* titanium disilicide (TiSi$_{2}$) (Cmcm), point defect $\mathrm{Mo_{Ti}}$, chemical potentials bounded by the elemental phases or spontaneous vacancy formation, competing compounds not considered: PBEsol on r2SCAN geometries (remark: not checked against measurements) solution energy of Mo under Ti-rich conditions, relative to bulk Mo 1.29 eV, solution energy of Mo under Si-rich conditions, relative to bulk Mo -0.73 eV
* Ga-Zn-O in the amorphous phase (Ga:Zn at. ratio 1:1), 36 Ga atoms, sample 7, generated by quenching, no defect introduced: r2SCAN with semicore states (remark: such values missed their lab check; a learned potential made the glass) mean absolute ⁷¹Ga NQCC (C_Q) over all Ga nuclei 18.0 MHz, mean absolute ⁷¹Ga quadrupolar coupling constant C_Q over the 31 sites coordinated by 4 O atoms 18.0 MHz, mean absolute ⁷¹Ga quadrupolar coupling constant C_Q over the 4 sites coordinated by 5 O atoms 18.9 MHz
* Co(0001) with no preadsorbed species, band of the Mo-O stretch of O bonded to two Co and Mo (one mode per cell) at the reacting site after the step MoO2Cl2 → MoO2Cl* + Cl*, cell area 0.8 nm²: GGA-PBEsol (remark: such values missed their lab check in r2SCAN+rVV10; the product may have lower forms) harmonic frequency ω 647 1/cm
* gaseous Si(allyl)Cl3, name: (allyl)trichlorosilane: binary-encounter-Bethe (BEB) theory on Hartree-Fock orbitals with an ωB97M-V threshold (remark: this method missed its lab check) peak electron-impact TICS 18.3 Å²
* cubic yttrium oxide, ($\mathrm{V_{O}}$ + $\mathrm{Si_{Y}}$) complex, charge +2, spin 1/2, on the Y site with 6 O at a mean 2.28 Å, about C1 symmetry, nucleus: Y with 5 O at 2.20 to 2.51 Å, 4.01 Å from the atom with the most spin: r2SCAN on HSE06 geometries local spin population from Voronoi analysis 0.187 electrons
* cubic indium oxide, ($\mathrm{Zn_{In}}$ + $\mathrm{Si_{In}}$) complex, charge +1, spin 1/2, on the In site with 6 O at a mean 2.19 Å and the In site with 6 O at a mean 2.19 Å, about C1 symmetry, nucleus: Zn with 5 O at 2.03 to 2.21 Å, part of the defect, 4.54 Å from the atom with the most spin: HSE06 (remark: a lower, rearranged state exists; the isotropic part lacks core polarization) ⁶⁷Zn isotropic hyperfine interaction A$_{iso}$ -0.67 MHz, Zn-67 anisotropic HFCC A$_{dip}$ (A∥ = A$_{iso}$ + 2A_dip) 0.11 MHz
* the gas-phase reaction [InMeCl2]2 → 2 InMeCl2: a collision-limit estimate on ωB97M-V//PBE0-D3(BJ) (remark: not checked against measurements) common logarithm of an upper bound on the high-pressure-limit rate constant in s⁻¹ at 200 °C 4.7, common logarithm of an upper bound on the high-pressure-limit rate constant in s⁻¹ at 300 °C 7.3, common logarithm of an upper bound on the high-pressure-limit rate constant in s⁻¹ at 400 °C 9.1
* ligand-exchange pathway from CuCl + Ga(CH$_{3}$)$_{3}$ to Cu(CH$_{3}$) + Ga(CH$_{3}$)$_{2}$Cl in the gas phase: PBE0-D3(BJ)//ωB97X-D3(BJ) (remark: not checked against measurements) 298 K reaction enthalpy -10.9 kJ/mol
* B1 lead selenide, point defect $\mathrm{Cu_{Pb}}$, best-case growth conditions for incorporation, μ_Cu = -0.16 eV and μ_Pb = -1.11 eV with the elemental standard states as zero: r2SCAN+rVV10 with HSE06 band edges (remark: not checked against measurements) defect formation energy of the +1 charge state for E$_{F}$ at the valence band edge 1.55 eV, defect formation energy of the -1 charge state for E$_{F}$ at the valence band edge 0.87 eV, formation energy for E$_{F}$ in the middle of the band gap 0.51 eV
* β-Si$_{3}$N$_{4}$(0001) slab with 6.0 NH$_{2}$ and 6.0 NH surface sites per nm², reaction N-WF3(NH2)2* + NH3 → N-WF2(NH2)3* + HF (co-reactant's ligand exchange; following N-H* + WF6 → N-WF5* + HF and then N-WF5* + NH3 → N-WF4(NH2)* + HF and then N-WF4(NH2)* + NH3 → N-WF3(NH2)2* + HF; the grafted W is bonded to one N of the surface; one surface proton has also moved), 1.50 nm² supercell: r2SCAN+rVV10 (remark: other bonds change too) ΔE$_{ZPE}$ for the forward barrier from the adsorbed state -0.20 eV
* 4H-SiC(0001), with one H on each top Si atom, after replacing 1.0 H per nm² by I, 0.98 nm² cell: rev-vdW-DF2//r2SCAN+rVV10 (remark: on the hexagonally stacked one of this polytype's two terraces; r2SCAN+rVV10 missed its lab check on level shifts) change in the vacuum level from the unmodified surface, with potentials aligned deep in the slab 0.11 eV
* Si(100)-(2×1), with one H on each dimer atom, gain peak (mostly the Si-H stretch of SiH bonded to three Si; the higher in wavenumber of 2 such) in the infrared difference spectrum (after less before, reacting groups only, field normal to the surface, 20 cm-1 line width) of the step Si-H* + Hf(NEt2)4 → Si-Hf(NEt2)3* + HNEt2, 1.2 nm² cell: r2SCAN+rVV10 (remark: the product may have lower forms) harmonic frequency ω 2188 1/cm
* zincblende gallium phosphide (F-43m), ($\mathrm{O_{P}}$ + $\mathrm{Cd_{Ga}}$) complex, ground-state structure at each charge state q: HSE06 (remark: not checked against measurements) lowest principal elastic dipole moment at charge -2 and E$_{F}$ = E$_{v}$ (positive sign: defect expands the lattice) -7.8 eV, elastic dipole P$_{mid}$ (intermediate eigenvalue, positive for outward expansion of the crystal), charge -2, E$_{F}$ = VBM -5.3 eV, maximum principal elastic dipole, charge -2, E$_{F}$ − E$_{VBM}$ = 0 (positive for expansion) 5.8 eV
* Si-doped α-Ga$_{2}$O$_{3}$ (space group R-3c), 1.56% Si on the Ga sublattice, 6.5×10²⁰ cm⁻³, neutral dopants arranged periodically, fixed undoped r2SCAN cell, without spin-orbit interaction: TASK on r2SCAN geometries (remark: not checked against measurements) ratio of doped to pristine band group velocity at the Fermi level, with supercell folding corrected for 1, spectral weight retained by the unfolded band at E$_{F}$ 99 %, Si character of the band at the Fermi surface 0.4 %, projected weight of the undoped band on the atom to be replaced, at the Fermi surface 0.9 %
* atomic H adsorbed on Ir(211) precovered with 1.6 (MeCp) per nm², surface cell area 1.82 nm²: r2SCAN+rVV10//rev-vdW-DF2 (remark: the same calculation in rev-vdW-DF2 missed its lab check on clean surfaces; the clean surface's cell may differ in width) adsorption energy penalty vs. the clean surface (positive = weaker binding) 0.01 eV
* SiO$_{2}$/Si(001), O atom (bonded to 2 Si at 1.62 Å with an angle of 128°; 3.6 Å from the defect's centre; 2.8 Å into the amorphous SiO2 from the interface) at a Si dangling bond (backed by three Si, a model of the Pb1 centre) with Al in place of the Si (charge 0; 0.8 Å into the Si from the interface) in a stack: PBEsol ΔSCF on HSE06 geometries (remark: atoms' shifts narrowly missed their lab check; one small model of the interface) O 1s core-level shift with respect to the mean binding energy in the interior of a-SiO$_{2}$ without the defect -0.19 eV, initial-state component of the O 1s binding-energy shift, referenced to the average peak position inside the pristine a-SiO$_{2}$ 0.08 eV, screening contribution to the O 1s binding-energy shift with respect to the average inside the a-SiO$_{2}$ without the defect -0.27 eV
* perovskite-type BaTiO$_{3}$ containing 1 K on Ba sites and 1 Ta on Ti sites per 8 formula units, one SQS cell, no residual stress, Cm, pseudocubic axes a ≤ b ≤ c, single domain, 0 K, strain held fixed: r2SCAN+rVV10 with PBEsol's Born charges and ε∞ (remark: this method missed its lab check; the cell is polar, so this may be a frozen ferroelectric's response) smallest eigenvalue of the static dielectric tensor 36.4, intermediate principal component of the diagonalized static dielectric tensor 57.7, largest principal component of the total (electronic + ionic) static dielectric tensor 60.9
* interstitial O near the interfaces of HfO$_{2}$ on an interfacial SiO$_{2}$ layer on Si(110), 3.5 Å into the amorphous HfO2 from interface 3, the second interface of SiO2 with HfO2, bonded to 1 Hf + 1 Si at charge 0, bonded to 2 Hf + 1 Si at charge -2: r²SCAN (remark: one site in one model; shallow levels aren't counted; its depth differs with its charge) stable charge state throughout the Si band gap -2 e
* In-Zn-O in the amorphous phase (In:Zn at. ratio 1:2), O atom (neighbours Zn at 1.83 Å (which has 3 O), Zn at 2.07 Å (4 O), Zn at 2.08 Å (4 O), Zn at 2.09 Å (4 O); 2.38 Å from the defect) at an O vacancy (charge +2; the missing O was bonded to 1 In and 3 Zn; nearest metals Zn at 2.1 Å, Zn at 2.3 Å, In at 2.6 Å, Zn at 2.9 Å and Zn at 2.9 Å): r2SCAN with half a core hole (remark: such values missed their lab check; a learned potential made the glass) ΔE$_{onset}$ (O K-edge XAS, relative to the same atom without the defect) -0.63 eV, O K-edge NEXAFS centroid shift referenced to the same atom without the defect -0.62 eV
* monoclinic HfO2 (P21/c), Al on Hf's site next to Nb on Hf's site, charge -1, spin 1/2, about C1 symmetry, nucleus: Al with 6 O at 1.85 to 2.11 Å, part of the defect, 3.77 Å from the atom with the most spin: DD-PBE0 on HSE06 geometries (remark: the isotropic part lacks core polarization) ²⁷Al Fermi contact coupling A$_{iso}$ 3.01 MHz, ²⁷Al anisotropic hyperfine constant b (A∥ = a + 2b) 0.49 MHz
* molybdenum disilicide (MoSi$_{2}$) (I4/mmm), cleavage along a (001) plane doped with Al at Si sites, C11b structure, 2.44 Al per nm² or 1 per 4 primitive cells of the plane, charge-neutral cell, cleaved between atomic planes 1.33 Å apart, Si-terminated on both sides: r2SCAN+rVV10 on r2SCAN geometries (remark: not checked against measurements) change in relaxed cleavage energy per aluminum atom (energy of segregation from the crystal to the cleaved surface, negative means embrittlement) -0.20 eV, relaxed (W$_{sep}$ − W$_{sep}$,pure)/W$_{sep}$,pure -1.4 %, ideal work of separation to form two relaxed surfaces 5.40 J m-2
* clean (100) surface of germanium with p(2×2) ordering of buckled dimers, surface Ge atom (bonded to H and 3 Ge; 0.7 Å below the adsorbate-free surface's top heavy atom) beside intact adsorbed SiH3(NiPr2), coverage 0.78 × 10¹⁴ cm⁻²: PBEsol ΔSCF on r2SCAN+rVV10 geometries (remark: its lab check passed, but had no case like this; a 3p hole stands in for the 3d one) Ge 3d5/2 core-level binding energy (CLBE, from the surface's pre-adsorption vacuum level, aligned to one measured peak) 34.09 eV, Ge 3d5/2 relative binding energy (substrate line set to zero) 0.26 eV
* rocksalt tantalum carbide (Fm-3m), ($\mathrm{V_{Ta}}$ + $\mathrm{Au_{Ta}}$) complex, lowest-energy structure on the migration pathway: r²SCAN (remark: a rival form or path lies close; not checked against measurements) lowest principal value of the force dipole tensor (positive when it dilates the crystal) 6.7 eV, median of the three elastic dipole tensor eigenvalues (positive when the crystal tends to expand) 8.6 eV, largest principal value of the elastic dipole tensor (positive for lattice expansion) 20.6 eV
* bare Ru(0001), band of the C-H stretch of CH3 bonded to Si (the lower in wavenumber of 2 such; one mode per cell) at the reacting site after the step SiMe3* → SiMe2* + Me* (earlier: SiMe3(NMe2) dissociates at its bond to NMe2), 1.0 nm² cell: GGA-PBEsol (remark: such values missed their lab check in r2SCAN+rVV10; the product may have lower forms) harmonic frequency ω 2533 1/cm
* stepped W(110) surface with a single Bi adatom at a close-packed step: transition-state theory on RPBE with r2SCAN+rVV10's prefactor (remark: the same calculation in r2SCAN+rVV10 missed its lab check on barriers) hop frequency per pathway along the bottom of the step at 25 °C 310000 s⁻¹, hop frequency per pathway along the bottom of the step at 100 °C 6.6e+06 s⁻¹, hop frequency per pathway along the bottom of the step at 250 °C 2.1e+08 s⁻¹, hop frequency per pathway along the bottom of the step at 400 °C 1.5e+09 s⁻¹
* HfZrO4 (Pc), Pt on Hf's site, polar orthorhombic phase, Hf and Zr in alternate (001) planes, charge -1, spin 1/2, about C1 symmetry, nucleus: Zr with 7 O at 2.03 to 2.28 Å, 3.22 Å from the atom with the most spin: PBEsol on HSE06 geometries (remark: not checked against measurements) quadrupole interaction constant eQV_zz/h for zirconium-91 -32.6 MHz
* Au at the Σ17 (530)[001] symmetric tilt boundary in bcc Mo, solute on the Mo site 1.9 Å away from the interface plane, boundary area of 0.87 nm² per solute atom: r²SCAN (remark: this method missed its lab check) impurity segregation energy with respect to the substitutional position in bulk Mo (negative = attractive) -1.04 eV
* diffusion of the pair of substitutional Mg and a vacancy on Al sites along the Σ5 (310)[001] symmetric tilt grain boundary in CsCl-type IrAl: RPBE (remark: not checked against measurements) activation energy for migration along [001] 1.56 eV, activation energy for migration along [1-30] 4.36 eV, lowest activation energy for migration along the boundary minus that in the bulk -1.00 eV, migration barrier in the easiest direction minus the bulk's, plus the segregation energy -1.06 eV
* w-aluminum nitride, point defect $\mathrm{Tc_{Al}}$, charge +2, spin 1, about C3v symmetry, nucleus: Tc with 4 N at 1.89 to 1.94 Å, part of the defect and with the most spin: HSE06 (remark: not checked against measurements) quadrupole coupling constant C$_{Q}$ of ⁹⁹Tc -1.09 MHz, EFG asymmetry parameter η 0.00
* V_O carrying 2 extra F atoms near the amorphous SiO$_{2}$/orthorhombic HfO$_{2}$(100) interface, depth into orthorhombic HfO$_{2}$ from interface 1: 0.7 Å: HSE06 (remark: one site in one model) net spin magnetic moment in charge state +1 1 μB, maximum on-site spin moment from Hirshfeld partitioning, on O, charge state +1 0.88 μB
* amorphous Ga-Zn oxide (Ga:Zn = 1:2), Ga atom (bonded to 5 O; 3.88 Å from the defect) at interstitial H (charge +1; as a hydroxyl; nearest metals Ga at 2.4 Å, Zn at 2.4 Å, Zn at 2.5 Å, Zn at 2.9 Å and Zn at 3.0 Å): LAK on r2SCAN geometries (remark: such values missed their lab check; a learned potential made the glass; includes a lasting rearrangement of the glass) ⁷¹Ga quadrupole coupling constant (C_Q) 27.6 MHz
* first transition state of HF-mediated Si-C bond cleavage in water for Si(OH)$_{3}$-CH$_{3}$, a cluster representing low-k organosilicate glass (OSG), no further explicit waters, etchant at 1 mol/L, associative path; at this point: Si-F forms and H transfer: B3LYP-D4/C-PCM silicon–carbon separation along the bond to the leaving group 1.839 Å, magnitude of the imaginary vibrational frequency 306 1/cm, length of the forming Si–F bond 2.226 Å, forming bond–leaving group bond angle 86 degrees